DFT-r2SCAN run on Ir3Lu electrode on a-HfO2 (remark: a learned potential made the glass; this method failed a lab check: effective work function on HfO₂) finished: effective work function = 4.207 eV
r2SCAN+rVV10 run on Sc(0001)/rock salt-type ZrC(001) interface finished: work of separation = 2.78 J/m², work of adhesion (at most twice the metal's surface energy) = 2.78 J/m², spacing = 1.87 Å
r2SCAN+rVV10 run on Sc2C(0001) [P-3m1] deposited on Ga4GeO8(20-1) [C2/m] finished: shortest distance across = 2.04 Å, interface dipole = -1.82 eV
r2SCAN+rVV10 with HSE06 band edges run on AlGaAs2(100) [P-4m2] [zincblende (110)] on a Ga2AsP(100) [P-4m2] [zincblende (110)] substrate (remark: not checked against measurements) finished: valence offset (film less substrate) = -0.04 eV, conduction offset (film less substrate) = -0.05 eV
DFT-r2SCAN run on Sb in place of As at the interface of In0.5Al0.5As on In0.5Ga0.5As(001), 1.44×10¹⁴ per cm² finished: energy relative to the main interface site (in place of As, in the interior of In0.5Ga0.5As) = 0.00 eV, energy relative to the main interface site (in place of As, in the seventh atomic layer of In0.5Ga0.5As) = 0.00 eV, energy relative to the main interface site (in place of As, in the third atomic layer of In0.5Ga0.5As) = 0.00 eV, energy relative to the main interface site (in place of As, in the first atomic layer of In0.5Ga0.5As) = 0.07 eV, energy relative to the main interface site (in place of As, in the second atomic layer of In0.5Al0.5As) = 0.14 eV, energy relative to the main interface site (in place of As, in the interior of In0.5Al0.5As) = 0.14 eV
r2SCAN+rVV10 run on NiSi(111) [Pnma] deposited on Rb2PtS2(011) [Immm] (remark: this method failed a lab check: work of separation) finished: work of separation = 1.04 J/m²
r2SCAN+rVV10 run on La2SiO5(010) [P21/c] deposited on IrO2(110) [P42/mnm] (remark: an idealized interface; this method failed its lab check) finished: inverse interface capacitance with relaxed ions = 0.2 m²/F, added equivalent oxide thickness with relaxed ions = 0.1 Å
HSE06 + SOC run on Zn0.125Mg0.875S0.25Te0.75/Zn0.5Mg0.5Se0.125Te0.875 heterojunction (substrate: CdSe(110)) finished: electron barrier from the first layer into the second = 0.223 eV, hole barrier from the first layer into the second = -0.337 eV, calculated first layer's gap = 2.518 eV, calculated second layer's gap = 2.405 eV
DFT-r2SCAN run on Al in place of Si at the interface of PtSi(001) on Si(001), 0.84×10¹⁴ per cm² (remark: an idealized interface; this method failed its lab check) finished: energy relative to the main interface site (in place of Si, in the interior of Si) = 2.02 eV, energy relative to the main interface site (in place of Si, in the seventh atomic layer of Si) = 2.01 eV, energy relative to the main interface site (in place of Si, in the third atomic layer of Si) = 1.61 eV, energy relative to the main interface site (in place of Si, in the first atomic layer of Si) = 0.82 eV, energy relative to the main interface site (in place of Si, in the second atomic layer of PtSi) = 0.27 eV, energy relative to the main interface site (in place of Si, in the fourth atomic layer of PtSi) = 0.00 eV
r2SCAN+rVV10 with HSE06 band edges run on WTeSe on Mo0.5W0.5Se2 (remark: this method failed a lab check: barrier for holes) finished: hole barrier from the lower sheet into the upper = -0.045 eV
r2SCAN+rVV10 run on Zr(0001) [P63/mmc] deposited on YPtSb(100) [F-43m] finished: shortest distance across = 2.56 Å, interface dipole = 0.54 eV
r2SCAN+rVV10 run on SrMg2As2(10-11) [P-3m1] deposited on Ge3N4(10-10) [P31c] finished: work of separation = 1.72 J/m², shortest distance across = 1.96 Å, interface dipole = -0.77 eV
DFT-r2SCAN run on NbAl3/InP(100) finished: interface energy = 0.98 J/m²
r2SCAN+rVV10 with HSE06 band edges run on 1L-SnS2 in contact with Td-MoTe2 (remark: this method failed a lab check: a barrier's change between two contacts, against spectra) finished: electron barrier = 0.268 eV, hole barrier = 2.195 eV
r2SCAN+rVV10 run on ZrN(100) [Fm-3m] deposited on NiAl(110) [Pm-3m] finished: work of separation = 2.16 J/m², shortest distance across = 1.99 Å, contact potential = -2.77 eV
r2SCAN+rVV10 run on Co(0001)/rock salt-type NaF(110) interface (remark: this method failed a lab check: a work of adhesion's change between two substrates) finished: work of separation = 0.58 J/m², work of adhesion (at most twice the metal's surface energy) = 0.58 J/m², contact angle = 141 degrees
DFT-r2SCAN run on Y3Ge5/4H-SiC(000-1) finished: interface energy = 1.55 J/m²
r2SCAN+rVV10 run on P4/mmm BaNb4O6(001) on Fm-3m Rh(100) finished: work of separation = 2.23 J/m², shortest distance across = 2.26 Å, contact potential = -1.87 eV
r2SCAN+rVV10 with HSE06 band edges run on NdRhO3(100) [Pnma] on a RbYS2(10-11) [R-3m] substrate (remark: 4f levels left out) finished: valence offset (film less substrate) = 0.47 eV, conduction offset (film less substrate) = -0.49 eV
r2SCAN+rVV10 with HSE06 band edges run on GaS/antimonene bilayer finished: electron barrier from the lower sheet into the upper = -0.140 eV
DFT-HSE06 run on In0.25Ga0.75N on GaN(0001) with Cl incorporated interstitially at the interface, 2.85·10¹⁴ at./cm² finished: energy relative to the main interface site (as an interstitial, in the interior of GaN) = 1.11 eV, energy relative to the main interface site (as an interstitial, in the interface) = 0.00 eV, energy relative to the main interface site (as an interstitial, in the interior of In0.25Ga0.75N) = 0.28 eV
HSE06 + SOC run on HgZnSe (Hg fraction 0.5)/MgSSe (Se fraction 0.8125) heterojunction (substrate: InP(001)) finished: electron barrier from the first layer into the second = 1.580 eV, hole barrier from the first layer into the second = 1.181 eV, calculated first layer's gap = 0.845 eV, calculated second layer's gap = 3.606 eV
r2SCAN with HSE06 band edges run on CoGa/AlAs(001) (remark: this method failed a lab check: a barrier's change between two contacts on one III–V crystal; this method failed a lab check: a barrier's change between two nitrides or other such compounds on Si or Ge) finished: electron barrier = 1.04 eV, hole barrier = 0.95 eV
a dielectric-dependent hybrid + SOC run on LaSc0.5Lu0.5O3/SrSnO3 heterojunction (substrate: SrSnO3(001)) (remark: this method failed a lab check: barrier for electrons) finished: electron barrier from the first layer into the second = -2.906 eV
HSE06 + SOC run on HgZnSe (Hg fraction 0.125)/ZnSTe (Te fraction 0.625) heterojunction (substrate: CdS(001)) finished: electron barrier from the first layer into the second = 0.589 eV, hole barrier from the first layer into the second = -0.401 eV, calculated first layer's gap = 1.681 eV, calculated second layer's gap = 1.870 eV
r2SCAN+rVV10 run on Hf2S(0001) [P63/mmc] deposited on AgAlO2(10-10) [P63/mmc] (remark: this method failed a lab check: work of separation) finished: work of separation = 3.81 J/m²
r2SCAN+rVV10 run on Ni(001)/HfO2(100) (polar orthorhombic hafnia type) interface (remark: this method failed a lab check: a work of adhesion's change between two substrates) finished: work of separation = 1.78 J/m², work of adhesion (at most twice the metal's surface energy) = 1.78 J/m², contact angle = 113 degrees
DFT-r2SCAN run on amorphous SiO2/largely crystalline HfO2 with an oxide layer of 75% Be and 25% In (remark: a learned potential made the glass) finished: threshold shift = 0.143 V, added thickness = 1.472 Å, energy per cation from its crystalline oxide = 0.478 eV
r2SCAN+rVV10 run on MoGe2(001) [Pnma] deposited on Zn3Mo2O9(001) [P21/m] (remark: this method failed a lab check: work of separation) finished: work of separation = 1.15 J/m²
r2SCAN+rVV10 with HSE06 band edges run on Ir(111)/fluorite-type SrF2(111) interface finished: electron barrier = 4.23 eV
r2SCAN with HSE06 band edges run on Ti/ZnTe(110) (remark: this method failed a lab check: a barrier's change between two contacts on one III–V crystal; this method failed a lab check: a barrier's change between two nitrides or other such compounds on Si or Ge) finished: electron barrier = 0.79 eV, hole barrier = 1.17 eV
r2SCAN+rVV10 with HSE06 band edges run on Si2N2O(100) [Cmc21] on an InGaO3(0001) [P63/mmc] substrate finished: valence offset (film less substrate) = 1.42 eV, conduction offset (film less substrate) = 4.77 eV